Computed values

compound  symmetry  functional  result
Cd4HgSe5  R3m  MACE-MPA-0+D3(BJ) (machine-learned potential)  stiffness matrix element C44 9.39 GPa; ν (Hill average) 0.386; aggregate compressional wave velocity V_P 3.117 km/s; polycrystalline transverse sound velocity 1.345 km/s; Debye temperature Θ_D from the average sound velocity 147.1 K
tetragonal CaNi₄Si₂  I4/mcm, tetragonal  PET-OMat-S (machine-learned potential)  stiffness matrix element C44 21.04 GPa; ν (Hill average) 0.379; aggregate compressional wave velocity V_P 5.808 km/s; polycrystalline transverse sound velocity 2.563 km/s; Debye temperature Θ_D from the average sound velocity 360.7 K
tetragonal Ta₂NbMo₃  P4/mmm, tetragonal  PET-OMat-S (machine-learned potential)  stiffness matrix element C44 41.39 GPa; ν (Hill average) 0.378; aggregate compressional wave velocity V_P 4.929 km/s; polycrystalline transverse sound velocity 2.185 km/s; Debye temperature Θ_D from the average sound velocity 286.3 K
RbIrPoO6  P312  PBEsol  stiffness matrix element C44 12.52 GPa; maximum spin magnetic moment on a single atom 0.867 Bohr magnetons; ν (Hill average) 0.314; aggregate compressional wave velocity V_P 3.386 km/s; polycrystalline transverse sound velocity 1.762 km/s; Debye temperature Θ_D from the average sound velocity 224.9 K
tetragonal ordered FeGe₀.₅Si₀.₅  P4/mmm, tetragonal  PET-OMat-S (machine-learned potential)  stiffness matrix element C44 68.18 GPa; ν (Hill average) 0.318; aggregate compressional wave velocity V_P 6.390 km/s; polycrystalline transverse sound velocity 3.303 km/s; Debye temperature Θ_D from the average sound velocity 491.3 K
tetragonal Ti₃RhZn₂  P4mm, tetragonal  SevenNet-0 (machine-learned potential)  stiffness matrix element C44 35.40 GPa; ν (Hill average) 0.407
Ga2Se2Te  I41md  PET-MAD-S 1.6 (machine-learned potential)  stiffness matrix element C44 19.74 GPa; ν (Hill average) 0.207; aggregate compressional wave velocity V_P 3.224 km/s; polycrystalline transverse sound velocity 1.960 km/s; Debye temperature Θ_D from the average sound velocity 209.9 K
YPt2GaSi  P4/nmm  PET-OMAD-S (machine-learned potential)  stiffness matrix element C44 58.28 GPa; ν (Hill average) 0.405; aggregate compressional wave velocity V_P 3.997 km/s; polycrystalline transverse sound velocity 1.598 km/s; Debye temperature Θ_D from the average sound velocity 208.3 K
Sc6WSb2  P-62m  PBEsol  stiffness matrix element C44 58.38 GPa; ν (Hill average) 0.253; aggregate compressional wave velocity V_P 4.925 km/s; polycrystalline transverse sound velocity 2.834 km/s; Debye temperature Θ_D from the average sound velocity 333.6 K
cubic Ra₂LuSbO₆  Fm3̄m, cubic  PBEsol  stiffness matrix element C44 85.01 GPa; ν (Hill average) 0.242
rhombohedral ZnSn₂Bi  R3m, rhombohedral  PET-MAD-S 1.6 (machine-learned potential)  stiffness matrix element C44 20.46 GPa; ν (Hill average) 0.372; aggregate compressional wave velocity V_P 2.959 km/s; polycrystalline transverse sound velocity 1.334 km/s; Debye temperature Θ_D from the average sound velocity 149.2 K
tetragonal Lu₂BiO₂  I4/mmm, tetragonal  MACE-MPA-0 (machine-learned potential)  stiffness matrix element C44 19.38 GPa; ν (Hill average) 0.318; aggregate compressional wave velocity V_P 3.390 km/s; polycrystalline transverse sound velocity 1.753 km/s; Debye temperature Θ_D from the average sound velocity 219.1 K